{"compound": "copper", "method": "DFT (PBEsol)", "elastic constant C44 [GPa]": 92.12, "measured": "C44 75.4 GPa (single crystal, 298 K, adiabatic)"}
{"compound": "Ni3Pd3Sn2", "space_group": "Pmm2", "method": "DFT (r2SCAN)", "volume [Å³ per atom]": 14.4}
{"compound": "SnHfO3", "space_group": "R-3", "system": "(0001) plane strained biaxially by -4.5%", "method": "rev-vdW-DF2", "lattice constant a [Å]": 5.169, "lattice constant c [Å]": 21.42, "density [g/cm³]": 6.938, "mean distance to the nearest neighbour [Å]": 2.069, "shortest distance from O to its first shell of neighbours [Å]": 2.052, "longest distance from O to its first shell of neighbours [Å]": 2.135}
{"compound": "GeSiO4", "space_group": "Cmmm", "system": "(001) plane strained biaxially by -1.5%", "method": "DFT (PBE)", "energy relative to the unstrained cell [meV/atom]": 5.612, "mean in-plane stress, positive in tension [GPa]": -6.644}